crystal	space group	case	method	volume per atom [Å³/atom]
ordered Al0.75Ga0.25P0.5As0.5	Amm2	-1.6% uniaxial strain along [100]	GGA-PBEsol	21.4